Calculated properties

compound; symmetry; functional; result
Nd2O2(O2); C2/m, no. 12; DFT-r2SCAN; "conduction-band Fröhlich electron–phonon coupling constant 2.49; conduction-band polaron binding energy 156 meV; polaron effective mass m*p (electron) 1.5 mₑ; hole Fröhlich coupling constant 3.43; hole polaron binding energy 217 meV; h⁺ polaron eff. mass 4.4 mₑ"
NaMnAs; P4/nmm, no. 129; DFT-r2SCAN; ΔEf -0.68 eV per atom